{"compound": "SiO₂", "space_group": "P4₁2₁2, tetragonal", "system": "α-cristobalite structure, in shear on (010) along [100], other stresses relaxed", "method": "r2SCAN", "remark": "past the peak, where the crystal may have given way; past the first instability in r2SCAN", "bond distance r_Si–O (bond with the largest elongation, shear strain 56.9%) [angstrom]": 1.651}